Simulation summary

When NiPdSi₂ [#11] is calculated with r²SCAN, intrinsic part, bands filled at 300 K, the r2SCAN spin Hall conductivity with spin polarization parallel to the spin current is 55 ħ/e S/cm and the intrinsic spin Hall conductivity calculated with r²SCAN is 22 ħ/e S/cm.